ωB97M-V//ωB97X-D3(BJ) gives dissociative electron capture by gaseous MoO(NH$_{2}$)$_{2}$ to form the MoO(NH$_{2}$)⁻ anion and neutral NH$_{2}$ (remark: not checked against measurements; a ground state's spin is unsure) a thermochemical threshold E$_{th}$(0 K) of 2.76 eV.